- HfZrNiIr (F-43m): r²SCAN electrons per atom (filled shells, Ir 5d) 7.9, band centre from the Fermi level (filled shells, Ir 5d) -3.78 eV